Computed values

compound; space group; case; functional; remark; relative energy E_rel (reference: I-4m2 ordering) [meV per atom]
orthorhombic InGa2As3; C2221, orthorhombic; -; PBEsol; -; -5.707
tetragonal FeNiB2; I41md, tetragonal; -; MACE-MPA-0 (machine-learned potential); -; 26.05
tetragonal Y2ScInN4; I4/mmm, tetragonal; -; PET-OMat-S+D3(BJ) (machine-learned potential); -; 1.277
orthorhombic In2AlSb3; C2221, orthorhombic; -; PBEsol; -; -4.740
orthorhombic Al3As2Sb; C222, orthorhombic; -; LAK; -; -0.064
orthorhombic In3PAs2; C222, orthorhombic; -; PBEsol; -; -0.448
orthorhombic In3P2As; C2221, orthorhombic; -; PBE+D3; doubtful: it includes the strain energy of another functional's geometry; -1.539
Hg3SeTe2; C222; -; HSE06; doubtful: it includes the strain energy of another functional's geometry; -0.603
Al2BP3; C2221; C2 order; PBE+D3(BJ); doubtful: it includes the strain energy of another functional's geometry; -81.40
orthorhombic GeSc2Te4; Cccm, orthorhombic; -; RPBE; doubtful: it includes the strain energy of another functional's geometry; 10.19
orthorhombic Ti3Pt3Ge2Si; C222, orthorhombic; -; LDA; doubtful: it includes the strain energy of another functional's geometry; -0.801